Calculated properties

(100) LiAuS2 surface (C2/m, no. 12), film 16.8 angstroms in thickness / AM05 / electron affinity 5.58 eV
(10-10) ScGaAl2O6 surface (P-3m1, no. 164), film 8.2 angstroms in thickness / PBEsol / electron affinity 3.82 eV
(100) RbBaBr3 surface (Pmmn, no. 59), film 7.3 angstroms in thickness / PBEsol / electron affinity 1.56 eV
Sr2P2O7 (C2/m), (110) surface, 11.4 Å film / HSE12s / electron affinity 0.91 eV
(10-10) NaClF2 surface (R-3m, no. 166), film 5.4 angstroms in thickness / LDA / electron affinity 5.03 eV
MnPdO4 (C2/m), sheet, 2 layers / HISS (remark: not the ground state) / electron affinity 6.27 eV
(001) TlFeBr4 surface (Pnna, no. 52), film 15.2 angstroms in thickness / HISS (remark: not the ground state) / electron affinity 4.74 eV
(11-20) BeZn4S5 surface (R3m, no. 160), film 7.4 angstroms in thickness / r²SCAN+D3(BJ)-ATM / electron affinity 3.20 eV
AgCoCl3, neutral vacancy on the Co sublattice (VCo) in a sheet, supercell of 20 atoms / HSEsol (remark: not the ground state; doubtful) / electron affinity 7.14 eV
(001) VNbO4 surface (I41/a, no. 88), film 7.6 angstroms in thickness / HSE06 / electron affinity 4.18 eV
(100) Cs2CuAuBr6 surface (I4/mmm, no. 139), film 7.5 angstroms in thickness / PBEsol / electron affinity 5.01 eV
Ga5P2As2Sb (C2), (100) surface, 17.9 Å film / LDA / electron affinity 4.00 eV